First-principles data

Calculations on Si-site Fe (Fe_Si) (site 4 of 4) in triclinic SiO2 (P1, No. 1) (site fraction 1/8) with GGA-PBEsol yield a substitutional energy of 6.42 eV.
With MS-B86bl, we obtain for Sn-site Al (Al_Sn) (next to 6 Nb and 6 Sn) in trigonal Nb3TiC2Sn2 (P3m1, No. 156) (site fraction 1/8) (remark: doubtful: it includes the strain energy of another functional's geometry) a substitutional energy of -0.33 eV.
Calculations on Au-site Ag (Ag_Au) in monoclinic Au2RhSr8 (C2/m, No. 12) (site fraction 1/6) with r²SCAN yield a substitutional energy of 1.25 eV.
With BEEF-vdW, we obtain for Ge-site Sn (Sn_Ge) (next to 3 Hf and 6 Ru) in monoclinic RuHfGe (Cc, No. 9) (site fraction 1/12) (remark: doubtful: it includes the strain energy of another functional's geometry) a substitutional energy of 1.13 eV.